Computed values

rev-vdW-DF2 run on the reaction SiF2* → SiF* + F* on Ru(0001) (remark: this method missed its lab check) finished: activation barrier relative to the adsorbed reactant = 0.99 eV, apparent activation barrier, referenced to the gas-phase reactant = -1.77 eV
rev-vdW-DF2 run on the reaction CH2CH* → CH2C* + H* on Rh(111) (remark: this method missed its lab check) finished: activation barrier relative to the adsorbed reactant = 0.13 eV
r2SCAN+rVV10//rev-vdW-DF2 run on CHC(CF3)O(ads) → CHC(CF2)O(ads) + F(ads) on the Cu(111) surface (remark: the same calculation in rev-vdW-DF2 missed its lab check) finished: activation barrier relative to the adsorbed reactant = 0.90 eV
RPBE//rev-vdW-DF2 run on decomposition of surface-bound Ti(CH3)Cl2 to surface-bound TiCl2 and CH3 on aluminum-terminated Al3Ti(110) finished: activation barrier relative to the adsorbed reactant = 0.44 eV
RPBE//rev-vdW-DF2 run on elementary step SiH3SiH* → SiH3* + SiH* on Ni-terminated δ-phase Ni2Si(100) (b < a < c setting) finished: activation barrier relative to the adsorbed reactant = 0.23 eV
rev-vdW-DF2 run on the reaction CH* → C* + H* on Si-terminated TaSi2(10-12) (remark: this method missed its lab check; the surface itself rearranges) finished: activation barrier relative to the adsorbed reactant = 1.45 eV
r2SCAN+rVV10//rev-vdW-DF2 run on SiF2I_ads → SiF2_ads + I_ads on silicon-terminated NbSi2(10-12) (remark: the same calculation in rev-vdW-DF2 missed its lab check) finished: activation barrier relative to the adsorbed reactant = 0.12 eV
RPBE//rev-vdW-DF2 run on the reaction CH2C(C)CH2* → CH2CC* + CH2* on Mo/N-terminated β-Mo2N(001) (remark: the program warned about an electronic state) finished: activation barrier relative to the adsorbed reactant = 1.70 eV